DFT results

V at the bcc Mo Σ5 (310)[001] symmetric tilt GB, areal solute density 1/0.78 nm⁻² / RPBE (remark: the same calculation in r2SCAN missed its lab check) / min E_seg vs. substitutional solute in bulk Mo (E_seg < 0: segregation favored) 0.05 eV
argon at the coincidence-lattice interface between the (110) face of Mo and the (001) face of TiN, most open Mo site substituted (one solute per 0.84 nm²), 12:10 commensurate cells, misorientation 26.2°, TiN strains -1.9% and -4.1% / r2SCAN (remark: not checked against measurements; an idealized interface, with no sites tried inside the TiN) / segregation energy from substitutional solution in bulk molybdenum (negative when the solute is bound) -3.34 eV
In at the Mo(110)/TaN(0001) coincidence interface with Ta-terminated WC-type TaN, substituting on the most compressed Mo site, one solute atom per 1.05 nm², matched at 15:14 surface cells, rotated by 0.4°, TaN strained by 1.4% and -0.7% / r2SCAN (remark: not checked against measurements; an idealized interface, with no sites tried inside the TaN) / segregation energy from substitutional solution in bulk molybdenum (negative when the solute is bound) 0.16 eV